Relaxed structures from a DFT study of Zn on Hf's site near the interface of amorphous HfO2 on amorphous In3GaZn2O8

They can include metastable forms and reference structures, such as a clean host or a free molecule. Learned potentials proposed many of the starting structures, and made any amorphous part.

A periodic cell (Ga20Hf79In60O320Zn41), relaxed in HSE06:
520
Lattice="11 11 0 -11 11 0 0 0 26.6804" pbc="T T T"
O 4.349 5.773 0.304
In 1.723 9.231 0.263
O 4.357 16.793 0.34
In 1.725 20.24 0.259
O -5.933 11.021 0.509
O 5.047 11.027 0.533
O -7.515 8.295 0.724
O 3.487 8.28 0.706
Ga 0.825 15.075 0.748
Ga 0.833 4.068 0.754
O -0.491 5.387 0.921
In -1.367 12.824 0.935
O -0.493 16.396 0.911
In -1.352 1.81 0.957
O 0.418 7.773 1.113
Zn -5.913 12.875 1.098
Zn 5.063 12.88 1.119
O 0.408 18.781 1.101
O -3.957 5.302 1.431
Zn -4.095 7.383 1.418
Zn 6.897 7.39 1.417
O -3.959 16.3 1.4
O -3.572 9.698 1.473
O 7.44 9.668 1.462
O -2.148 18.347 1.524
O -2.142 7.36 1.567
In -1.394 9.404 1.788
In -1.387 20.391 1.788
O 0.613 2.576 1.916
O 0.695 10.208 1.891
In -9.079 11.937 1.911
In 1.898 11.94 1.92
O 0.595 13.584 1.899
O 0.703 21.211 1.892
O 1.947 5.061 1.958
In -6.13 9.524 1.954
In 4.845 9.518 1.958
O 1.936 16.067 1.966
In 3.665 6.523 2.085
In 3.661 17.536 2.113
Zn 7.216 11.407 2.302
In -2.095 5.268 2.36
Ga 0.739 6.453 2.402
Zn -3.778 11.414 2.352
O -7.424 13.146 2.435
O 3.552 13.152 2.441
Zn -5.061 15.134 2.419
Zn 5.936 15.133 2.441
In -2.103 16.282 2.35
Ga 0.731 17.464 2.396
O -1.759 11.424 2.475
O 9.237 11.405 2.489
O -4.54 13.289 2.503
O 6.449 13.284 2.519
O -1.817 3.205 2.78
O -5.615 7.63 2.762
O 5.382 7.624 2.752
O -1.82 14.225 2.77
O -7.884 10.41 2.917
O 3.105 10.408 2.918
Zn 3.03 3.818 3.261
O 2.126 7.36 3.255
Zn 3.02 14.824 3.276
O 2.111 18.37 3.262
O 4.612 5.039 3.427
O 4.605 16.041 3.445
O 5.762 10.702 3.55
O -5.242 10.705 3.569
O -0.507 5.989 3.657
In 1.518 9.248 3.684
O -0.516 16.995 3.651
In 1.526 20.263 3.696
O -0.759 9.108 3.88
Zn -6.807 11.84 3.865
Zn 4.198 11.839 3.85
O -0.754 20.093 3.884
In 0.009 3.326 4.014
Zn 7.769 13.44 3.978
Zn -3.227 13.47 3.969
In 0.001 14.354 4.005
O -3.106 5.631 4.247
O -3.112 16.636 4.24
O 0.648 1.263 4.339
O 0.651 12.29 4.308
In -1.069 11.127 4.517
In 9.927 11.105 4.54
O 1.853 3.994 4.746
In -5.248 6.585 4.671
In 5.753 6.582 4.662
In -1.782 7.397 4.665
In -1.774 18.393 4.697
O 1.843 15.003 4.762
O -3.739 8.104 4.881
O 7.266 8.101 4.874
O -3.005 11.692 4.929
O 7.995 11.673 4.951
In -4.383 9.942 5.344
In 6.609 9.937 5.331
O -7.544 12.292 5.535
O 3.453 12.314 5.51
O -1.2 3.665 5.644
O -1.215 14.672 5.64
O 3.812 6.902 5.67
O 1.82 9.299 5.733
O -3.948 14.111 5.68
O 7.062 14.096 5.692
O 3.807 17.911 5.687
O -9.172 9.316 5.75
Ga -2.913 4.654 5.857
Ga -2.919 15.668 5.858
In 2.592 5.25 6.221
In 2.59 16.254 6.243
O 4.713 9.708 6.32
In -9.485 12.061 6.282
In 1.507 12.105 6.253
O -4.687 5.521 6.36
O -6.267 9.701 6.357
O -4.687 16.528 6.361
O -1.114 7.905 6.548
Ga -7.671 8.474 6.53
Ga 3.324 8.466 6.506
O -0.378 11.023 6.525
O 10.623 10.99 6.557
O -1.105 18.898 6.583
Ga -6.743 11.401 6.95
Ga 4.24 11.404 6.92
In -3.373 12.448 6.934
Zn -5.494 14.604 6.894
Zn 5.505 14.599 6.897
Zn 0.29 9.163 6.969
In 7.611 12.418 6.957
Zn 0.311 20.142 7.011
O -3.555 10.386 7.212
O 7.415 10.352 7.217
O -5.429 12.579 7.415
O 5.555 12.57 7.405
O 3.83 4.265 7.504
O -2.19 5.286 7.457
O 1.013 5.476 7.488
O 3.836 15.275 7.519
O -2.191 16.301 7.459
O 0.993 16.493 7.49
In -0.434 3.938 7.669
In -0.454 14.954 7.673
O 0.834 2.21 7.932
Ga -1.856 7.018 7.935
O -8.264 11.257 7.947
O 2.712 11.279 7.91
O 0.824 13.234 7.916
Ga -1.85 18.022 7.98
O -1.933 2.282 8.082
O -1.944 13.307 8.095
Zn -4.649 6.059 8.181
O 2.788 8.102 8.233
Zn -4.642 17.053 8.187
O 2.77 19.113 8.254
In 10.281 11.542 8.596
In -0.718 11.575 8.572
O -3.462 7.552 8.736
O 7.536 7.538 8.769
O -4.676 15.086 8.83
O 6.337 15.084 8.823
O 0.452 9.763 8.853
O 0.462 20.73 8.907
Zn 1.463 6.703 8.973
Zn 1.445 17.714 8.98
In -3.952 9.644 9.09
In 7.019 9.652 9.105
O -0.596 6.992 9.278
Zn 2.141 12.924 9.334
O -0.604 17.989 9.345
Zn -5.558 12.343 9.429
Zn 5.424 12.311 9.425
Zn -8.887 12.914 9.377
In 2.597 9.772 9.522
In 4.289 4.462 9.555
In -8.408 9.769 9.567
O -5.903 10.41 9.587
O 4.992 10.384 9.572
In 4.321 15.47 9.577
O 7.292 12.213 9.738
In -2.989 3.33 9.76
O -0.978 4.203 9.793
O -5.735 6.444 9.84
O 5.255 6.414 9.843
O 9.027 9.998 9.772
O -1.974 10.05 9.752
O -3.705 12.314 9.821
In -3.01 14.367 9.822
O -1.003 15.234 9.816
O -7.024 13.447 9.898
O 3.989 13.449 9.875
Ga -0.509 8.789 10.245
O 2.66 16.684 10.216
O 2.645 5.653 10.26
Ga -0.515 19.768 10.316
O -0.589 1.15 10.549
O -0.593 12.175 10.535
O 1.292 8.04 10.692
O 2.313 11.439 10.733
Ga -1.212 5.874 10.768
O -8.714 11.441 10.761
O 1.297 19.014 10.793
Ga -1.236 16.871 10.851
In 6.983 7.046 11.011
In -4.012 7.052 10.999
O 1.65 13.976 11.11
O 1.637 2.962 11.191
O -3.004 5.26 11.17
In 3.77 7.167 11.152
O -4.277 9.101 11.221
O 6.604 9.059 11.161
O -3.034 16.246 11.22
In 3.757 18.198 11.17
O -1.835 7.642 11.298
In 8.508 11.545 11.284
In -2.48 11.572 11.296
O -1.855 18.619 11.387
O 3.543 9.134 11.531
O -7.375 9.179 11.482
Ga 5.129 10.133 11.537
In -0.384 14.002 11.545
In -0.401 2.995 11.583
Ga -5.788 10.145 11.553
O -2.504 2.689 11.777
Zn -10.256 11.316 11.891
Zn 0.774 11.375 11.851
In -7.458 12.913 11.929
In 3.545 12.942 11.913
O -2.474 13.723 11.884
O 4.09 15.101 12.033
In 2.05 15.797 12.033
O 4.029 4.063 12.126
In 2.015 4.779 12.118
O -0.219 9.694 12.096
O -0.142 5.212 12.166
O 5.408 11.896 12.212
O -0.161 16.12 12.242
O -0.238 20.629 12.184
O -5.553 11.918 12.253
O 5.387 6.73 12.57
O -5.585 6.765 12.556
In 1.292 8.32 12.762
Zn -2.991 4.197 12.908
In 1.177 19.151 12.89
Zn -2.985 15.243 13.018
In -1.897 8.732 13.059
O 8.031 10.68 13.055
O 2.662 17.6 13.127
O -0.193 1.493 13.158
O 2.566 6.624 13.157
O -2.791 10.72 13.155
O -0.145 12.54 13.16
In -1.888 19.713 13.184
Ga 4.948 5.08 13.313
Ga 4.94 16.118 13.28
O -8.4 11.992 13.557
O 2.595 12.051 13.551
O -5.768 9.9 13.67
O 5.143 9.887 13.656
O -0.325 7.472 13.843
O 6.361 15.127 13.831
O 1.505 14.93 13.854
O -4.66 15.075 13.912
O 1.222 3.932 13.964
Zn -5.147 8.08 13.988
Zn 5.788 8.079 13.983
O -0.381 18.278 13.968
O -3.291 7.74 14.111
O 7.632 7.846 14.19
Hf 6.336 11.429 14.199
Hf -4.664 11.531 14.245
Zn -7.637 10.329 14.273
Zn 3.329 10.403 14.318
O -1.831 4.589 14.418
Hf -0.057 5.566 14.369
Zn -1.295 11.598 14.439
Hf -0.037 16.217 14.437
O 2.135 8.833 14.646
O -2.055 16.032 14.572
Hf 1.165 2.022 14.681
Zn 9.758 11.725 14.695
Hf 1.179 13.092 14.708
O 2.196 19.742 14.667
O 4.205 5.336 14.999
O 4.27 16.302 15.019
O 5.189 12.952 15.116
O -5.861 12.937 15.155
Hf 3.071 7.05 15.336
O -2.923 11.956 15.338
O -0.381 14.262 15.332
O -10.512 10.96 15.384
O 8.04 11.49 15.397
Hf 3.095 17.984 15.373
O 0.368 11.155 15.472
Zn -2.881 17.578 15.518
O -0.583 2.438 15.646
Zn -2.737 6.721 15.587
O -6.144 7.989 15.667
O 4.808 8.037 15.68
O 1.444 5.946 15.813
Hf 5.794 14.909 15.796
O 1.327 16.986 15.837
Hf -5.3 14.971 15.889
O -7.816 10.65 16.244
O -5.01 10.776 16.169
O 5.816 10.788 16.161
O -1.021 5.956 16.251
O 3.062 10.741 16.274
O -8.59 13.289 16.253
O 2.448 13.372 16.262
Zn -1.995 14.662 16.262
Hf -1.753 3.862 16.439
O -4.084 5.474 16.405
O 7.456 13.838 16.415
O -4.377 16.637 16.456
Hf -9.625 9.748 16.645
Hf 1.3 9.799 16.671
O -3.748 13.965 16.707
Hf -6.717 12.177 16.867
Hf 4.306 12.216 16.853
O 7.568 8.026 17.038
O -3.37 7.965 17.066
O -1.368 17.192 17.14
Hf -5.201 8.949 17.194
Hf 5.774 9.006 17.18
O 2.424 7.885 17.26
Hf 7.779 11.927 17.331
Hf -3.254 12.039 17.324
O 2.558 18.797 17.292
O -0.1 19.345 17.311
O -0.243 8.335 17.363
O -6.565 14.465 17.392
O 4.573 14.452 17.364
O 0.152 4.12 17.581
Hf 0.614 6.441 17.634
O 9.461 10.671 17.651
O -1.58 10.751 17.659
O 0.376 15.272 17.698
O -2.078 16.083 17.76
Hf 0.762 17.465 17.794
Hf 2.06 3.329 17.906
Hf 2.161 14.401 17.936
O -1.745 2.08 18.227
O -2.357 4.666 18.219
O -1.725 13.16 18.222
Hf -1.906 19.745 18.238
O -5.121 12.268 18.317
O 5.933 12.31 18.311
Hf -4.062 17.193 18.35
Hf -3.911 6.036 18.361
O -5.668 7.404 18.448
Hf -1.993 8.866 18.352
O -9.697 10.7 18.446
O 5.285 7.454 18.462
O -6.512 9.905 18.518
O -3.8 10.042 18.545
O 4.46 9.953 18.525
O 7.205 10.072 18.518
O 1.271 10.699 18.469
O 2.159 5.226 18.701
O -7.655 12.846 18.685
O 3.393 12.88 18.703
O 2.351 16.267 18.822
O 0.903 2.158 19.125
O 0.931 13.182 19.096
Hf -0.504 0.559 19.2
Hf -0.521 11.625 19.208
Hf -0.797 14.732 19.316
O -4.939 15.768 19.253
O 5.996 15.813 19.339
Hf -0.924 3.682 19.421
Hf -7.362 8.144 19.388
Hf 3.569 8.213 19.405
Hf -5.776 13.992 19.432
O -0.315 5.895 19.503
O -2.639 7.215 19.499
Hf 5.25 14.005 19.47
O -2.669 18.227 19.486
O -0.265 16.904 19.566
O 1.509 18.704 19.712
O 1.487 7.764 19.767
O -0.947 20.456 19.929
O -0.991 9.542 19.992
Hf -5.095 10.72 20.043
Hf 5.903 10.721 20.031
Hf -8.51 11.67 20.101
Hf 2.494 11.713 20.105
O -4.176 13.414 20.467
O 6.833 13.433 20.522
O -2.327 15.524 20.467
Hf 1.528 5.806 20.622
O 3.628 6.598 20.64
O -1.16 1.946 20.686
O -2.271 4.499 20.73
O -8.29 9.701 20.725
O -6.491 12.053 20.734
O 4.519 12.06 20.748
O -1.158 13.01 20.664
Hf 1.572 16.793 20.702
O 2.699 9.75 20.752
O 3.643 17.662 20.776
O -5.915 9.061 20.91
O 5.05 9.059 20.895
O 0.49 4.012 21.032
O -10.372 11.183 20.991
O 0.621 11.23 20.994
O 0.503 15.006 21.014
Hf -1.692 6.343 21.134
O -6.714 14.709 21.111
Hf -1.692 17.323 21.079
Hf 0.687 9.112 21.197
O 4.307 14.714 21.171
Hf 0.694 20.072 21.176
O 7.308 10.629 21.405
O -3.676 10.658 21.406
O -8.699 12.93 21.722
O 2.297 12.949 21.732
O 0.106 6.993 21.884
Hf -3.428 14.489 21.898
O 0.119 17.987 21.891
Hf 7.506 14.489 22
Hf 0.319 2.159 22.065
O -2.948 7.607 22.105
Hf 0.296 13.163 22.074
O -2.922 18.593 22.092
Hf 4.4 5.502 22.204
O -4.572 16.192 22.325
Hf 4.42 16.502 22.276
O -4.57 5.211 22.4
O 2.27 5.649 22.519
Hf -7.09 9.131 22.587
Hf 3.905 9.148 22.599
Hf -6.829 13.156 22.633
O 2.274 16.616 22.588
Hf -2.785 9.522 22.665
Hf 8.212 9.507 22.663
Hf 4.156 13.156 22.666
O 1.966 8.573 22.82
O -0.767 9.41 22.796
O 1.97 19.566 22.815
O -0.769 20.413 22.778
O -2.128 16.275 22.947
O -2.13 5.357 23.08
O -6.805 11.035 23.11
O 4.205 11.042 23.127
O 4.815 7.37 23.246
O -4.767 13.378 23.181
O -2.058 13.598 23.223
O -2.093 2.61 23.276
O -6.168 7.388 23.303
O 6.203 13.36 23.263
O -6.94 15.057 23.613
O 0.602 0.685 23.711
O 0.594 11.689 23.714
O 4.06 15.05 23.669
Hf -3.721 17.554 23.748
O 0.427 3.256 23.813
Hf -3.717 6.59 23.811
Hf 1.355 6.871 23.81
O 0.44 14.266 23.81
Hf 1.365 17.884 23.835
O -2.369 10.911 24.238
O 8.62 10.895 24.247
O -3.696 8.65 24.277
O 7.286 8.614 24.255
Hf -1.278 15.231 24.526
Hf -1.276 4.22 24.555
Hf -3.448 12.705 24.607
O -7.774 12.844 24.553
O 3.212 12.823 24.57
Hf -0.478 10.257 24.691
Hf 7.549 12.694 24.667
Hf -0.476 21.252 24.674
O -7.246 9.21 24.848
O 3.77 9.199 24.838
O -0.051 5.915 24.912
O -4.856 11.212 24.91
O 6.145 11.189 24.944
O -0.045 16.91 24.897
O -5.226 5.81 25.013
O 5.782 5.806 24.977
O 2.828 6.311 25.024
O 2.826 17.329 25.066
Hf 1.175 1.908 25.247
O 0.594 8.512 25.238
Hf -6.862 11.127 25.248
Hf 1.172 12.918 25.244
O 0.598 19.511 25.235
Hf 4.134 11.117 25.269
O -2.975 14.512 25.41
O -2.526 17.195 25.384
O -2.96 3.503 25.476
O -2.565 6.239 25.485
Hf 3.846 4.337 25.582
Hf -6.488 7.411 25.597
Hf 4.515 7.389 25.571
Hf 3.852 15.358 25.629
Hf -3.696 9.927 26.078
Hf 7.311 9.887 26.067
O -0.14 0.569 26.181
O -0.401 3.117 26.211
O -1.693 9.164 26.223
O -0.139 11.586 26.187
O -0.419 14.138 26.19
O -1.691 20.141 26.201
O 2.161 3.519 26.269
Zn -4.232 4.678 26.31
O 2.161 14.52 26.279
Zn -4.244 15.664 26.283
Hf -0.965 18.11 26.347
Hf -0.962 7.116 26.365
O -5.74 14.198 26.404
O 5.261 14.205 26.436
O -8.61 11.299 26.496
O 2.385 11.28 26.505
O -4.94 8.322 26.567
O 6.056 8.304 26.551
O -3.035 11.985 26.585
O 7.969 11.959 26.622
